Simulation summary

| formula | space group | case | method | result |
|---|---|---|---|---|
| ordered W$_{0.5}$Mo$_{0.5}$ | Cmmm, no. 65 | - | DFT (r2SCAN) | volumetric mass density 14.73 g cm⁻³; decomposition energy ΔE$_d$ (compound minus competing phases) 6 meV atom⁻¹; crystal binding energy relative to isolated atoms 6.80 eV/atom; electronic density of states at the Fermi level N(E$_F$) 0.46 per eV per atom |
| WTi$_3$C$_4$ (01$\bar{1}$8) | R$\bar{3}$m, no. 166 | - | DFT (r2SCAN) | vacuum work function 3.96 eV |
| K$_2$GeAs$_2$ | Ibam, no. 72 | - | DFT (r2SCAN) | formation energy from the elements -0.52 eV/atom |
| Mg4Au3Ge | P4/mmm | - | DFT (r2SCAN) | volume 17.9 Å^3/atom |
| MgSiAsP | I2$_1$2$_1$2$_1$, no. 24 | carriers: electrons | hybrid DFT (HSE06) | HSE06 electron effective mass along the lightest direction 0.33 mₑ; HSE06 electron effective mass along the heaviest direction 0.38 mₑ; assured electron density-of-states effective mass (HSE06) 0.34 mₑ; n-type Fermi surface complexity factor N$_v$*K* from HSE06 1; assured Fermi surface complexity factor for electrons from HSE06 1; smallest HSE06-calculated vertical energy difference between the electron band and the next band near the CB edge 1.08 eV |
| TbSeO$_3$I | Pnma, no. 62 | - | r²SCAN+rVV10 | volumetric mass density 5.58 g cm⁻³; decomposition energy ΔE$_d$ (compound minus competing phases) 54 meV atom⁻¹ |
| Mo$_2$O$_5$ (molybdenum pentoxide) | I$\bar{4}$, no. 82 | (110) face | DFT (r2SCAN) | vacuum work function 5.11 eV |
| GaHg$_2$AgTe$_4$ | I$\bar{4}$2m, no. 121 | - | the study of doping limits (r²SCAN+rVV10, against HSE06's band edges) | n-type doping limit below the conduction band minimum -0.083 eV; lowest Fermi level attainable by p-type doping, referenced to the VBM 0.17 eV |